First-principles data

DFT-LDA run on Si1 Y2 Zn1 (space group P4/mmm, no. 123), using the La2ZnSi cell parameters finished: theoretical band gap = 0.00 eV
N12 run on Al2 Ba2 S9 Sn1 Sr1 (space group P-3m1, no. 164) finished: theoretical band gap = 0.00 eV
HSE run on ordered Ba0.25Ca0.75O3 (space group C2, no. 5) finished: theoretical band gap = 4.57 eV
HSE12 run on Ru2Ir3Ag3 (space group Pmm2), on the lattice of Ru2Co3Ag3 finished: theoretical band gap = 0.00 eV
rVV10 run on Cu1 Hf1 Pb1 (space group P6_3/mmc, no. 194) finished: theoretical band gap = 0.00 eV
HSE run on Mg3N2 (magnesium nitride) (space group P-3m1, no. 164) finished: theoretical band gap = 2.83 eV; vs measured: Mg3N2 (anti-bixbyite, Ia-3): band gap 2.8 eV
r²SCAN run on ordered MgS0.5Se0.5 (space group I-42d, no. 122) finished: theoretical band gap = 3.64 eV
HSE run on Ti6TeS (space group Amm2), Amm2 order with 67% unlike pairs finished: theoretical band gap = 0.00 eV